Computed values

| compound | symmetry | theory | result |
|---|---|---|---|
| CuZnCoF₆ | C2/c, #15 | r2SCAN+U | second-order elastic constant C46 0.9 GPa |
| Ba₂Pd₆ZnB | R-3m, #166 | DFT-r2SCAN | second-order elastic constant C11 132 GPa; second-order elastic constant C12 66.1 GPa; second-order elastic constant C13 71.6 GPa; second-order elastic constant C33 119 GPa; second-order elastic constant C44 29.8 GPa; second-order elastic constant C14 -9.1 GPa |
| La₃Ga₅SnO₁₄ | P321, #150 | r2SCAN+SOC | valence-band spin-splitting energy 18 meV; α (VB spin splitting) 0.09 eV Å; conduction-band spin splitting Δ_c 0.00 meV |
| MgZnGeO₄ | Imma, #74 | DFT-r2SCAN | effective mass of electrons along the crystallographic b axis 0.29 mₑ; m_e* along c 0.30 mₑ; electron effective mass along [100] 0.32 mₑ |
| Y2TaPt9 | P4/mmm | DFT-r2SCAN | volume per atom 16.6 Å³/atom |
| ScFe₃Co₈Ga₄ | R-3m, #166 | DFT-r2SCAN | Sc 3d electron count per atom (filled states) 2.1; Sc 3d-band center vs. E_F (occupied states) -2.39 eV; Fe 3d electron count per atom (filled states) 6.6; Fe 3d-band center vs. E_F (occupied states) -3.09 eV; Co 3d electron count per atom (filled states) 7.9; Co 3d-band center vs. E_F (occupied states) -1.84 eV |
| Ba2CaCu2ZnO6 | P4/mmm | r2SCAN+U | NN Zn–O separation 1.74 Å; NN Cu–O separation 1.94 Å; NN Ca–O separation 2.48 Å; NN Ba–O separation 2.71 Å |
| ScRuSn₄ | I4/mcm, #140 | DFT-r2SCAN | absorptive part of the interband relative permittivity at 0.5 eV 88; absorptive part of the interband relative permittivity at 0.75 eV 38; absorptive part of the interband relative permittivity at 1 eV 22; absorptive part of the interband relative permittivity at 1.25 eV 25; absorptive part of the interband relative permittivity at 1.5 eV 29; absorptive part of the interband relative permittivity at 2 eV 24 |
| Hg₄Te₃S | P-4m2, #115 | r2SCAN+rVV10 | opaque-surface solar absorptance α_sol 66 %; visible light transmission (VLT) through a 10 nm film 42 %; hyperbolic window width 0.00 eV; average interband dielectric loss factor ε″ over the 800–2500 nm band 4.6 |
| CaMgGa₃ | I-4m2, #119 | DFT-r2SCAN | DOS(E_F) 0.21 per eV per atom |
| VCr₂Ga | P4₂/mmc, #131 | DFT-HSE06 | calculated band-gap energy 0.00 eV |
| BaVOF5 | Pbcm | DFT-r2SCAN | second-order elastic constant C44 16.4 GPa; second-order elastic constant C55 2.7 GPa; second-order elastic constant C66 4.9 GPa |
| Y₂Zr₃Ir₂ | C2/m, #12 | DFT-r2SCAN | volume per atom 23.1 Å³/atom |
| La₂Pt₄AuP₃ | P-4m2, #115 | DFT-r2SCAN | λ at the reflectance dip 670 nm; reflectivity at the dip 41 % |
| YP₇ | P2₁/c, #14 | DFT-r2SCAN | r2SCAN-calculated gap in the absence of spin-orbit effects 0.77 eV |
| Hf₃Ti₂Ir₃ | P6₃/mcm, #193 | DFT-r2SCAN | plasma frequency 2.70 eV; √⟨v_F²⟩ 2.25 ×10⁵ m/s; ρλ 16.8 ×10⁻¹⁶ Ω m²; lowest plasma frequency ω_p 1.98 eV; maximum plasma frequency 3.74 eV; product of resistivity and electron mean free path along the most favourable axis 9.75 ×10⁻¹⁶ Ω m² |
| BaW₂TeO₉ | P2₁, #4 | DFT-r2SCAN | avg. Bader charge (Ba) 1.72 e; avg. Bader charge (W) 3.06 e; avg. Bader charge (Te) 2.46 e; avg. Bader charge (O) -1.14 e |
| KPuTeCl₂ | Cmcm, #63 | r2SCAN+rVV10 | avg. Bader charge (K) 0.86 e; avg. Bader charge (Pu) 1.77 e; avg. Bader charge (Te) -1.11 e; avg. Bader charge (Cl) -0.76 e |
| Fe₂Pd₉Zn | P4/mmm, #123 | DFT-r2SCAN | zinc electric field gradient (V_zz) 0.39 ×10²¹ V/m²; η_Q(Zn) 0.00; absolute value of eQV_zz/h at the zinc nucleus 1.14 MHz; highest-frequency Zn NQR line 0.343 MHz |
| Ba₂ScTaSe₆ | R-3m, #166 | r2SCAN+rVV10 | DOS(E_F) 0.018 per eV per atom |
| Hf₂NiN | Cmcm, #63 | DFT-r2SCAN | mean Bader atomic volume of hafnium 13.6 Å3; mean Bader atomic volume of nickel 16.8 Å3; mean Bader atomic volume of nitrogen 11.8 Å3 |
| Sr₂PtAuAl₄ | Amm2, #38 | DFT-r2SCAN | avg. Bader charge (Sr) 1.35 e; avg. Bader charge (Pt) -3.90 e; avg. Bader charge (Au) -3.29 e; avg. Bader charge (Al) 1.12 e |
| CsInPo₂ | I4/mcm, #140 | r2SCAN+rVV10 | avg. Bader charge (Cs) 0.73 e; avg. Bader charge (In) 0.67 e; avg. Bader charge (Po) -0.70 e |
| C₈H₈O₆Zn | C2/c, #15 | r2SCAN+rVV10 | second-order elastic constant C11 39.6 GPa; second-order elastic constant C12 24.8 GPa; second-order elastic constant C13 13.3 GPa; second-order elastic constant C22 44.0 GPa; second-order elastic constant C23 23.6 GPa; second-order elastic constant C33 57.1 GPa |
| Pr₂₁Fe₈C₁₂Bi₇ | Fm-3m, #225 | DFT-r2SCAN | 400–700 nm absorption cross section per volume of a sphere in water in the small-particle limit 13 μm²/μm³; 700–1350 nm absorption cross section per volume of a sphere in water in the small-particle limit 6.2 μm²/μm³ |
| SrScZn₂Ga₂ | P-3m1, #164 | DFT-r2SCAN | avg. Bader charge (Sr) 1.36 e; avg. Bader charge (Sc) 1.48 e; avg. Bader charge (Zn) -0.54 e; avg. Bader charge (Ga) -0.88 e |
| IrAgZn₂ | P4/mmm, #123 | DFT-r2SCAN | silver electric field gradient (V_zz) 9.42 ×10²¹ V/m²; η_Q(Ag) 0.00; zinc electric field gradient (V_zz) 6.52 ×10²¹ V/m²; η_Q(Zn) 0.73; absolute value of eQV_zz/h at the zinc nucleus 19.2 MHz; highest-frequency Zn NQR line 5.32 MHz |
| CdCl₂·2H₂O | C2/m, #12 | r2SCAN+rVV10 | mean Bader atomic volume of cadmium 15.1 Å3; mean Bader atomic volume of oxygen 18.9 Å3; mean Bader atomic volume of hydrogen 2.2 Å3; mean Bader atomic volume of chlorine 30.2 Å3 |
| PuBr₄ | C2/c, #15 | r2SCAN+rVV10 | formation energy relative to the convex hull 44 meV per atom; energy of cohesion 3.47 eV/atom; ρ 5.35 g cm⁻³; energy of formation including the spin-orbit interaction -1.562 eV/atom |
| Y₂Sc₂BiP | I4mm, #107 | DFT-r2SCAN | product of resistivity and electron mean free path along the least favourable axis 592 ×10⁻¹⁶ Ω m² |
| Na₂FeO₄ | Cmcm, #63 | DFT-HSE06 | calculated band-gap energy 3.16 eV |
| Na₆O(AsO₄)Cl | F-43m, #216 | DFT-r2SCAN | Cl 3p electron count per atom (filled states) 5.7; DOS-weighted average of E − E_VBM over occupied Cl 3p states -2.36 eV |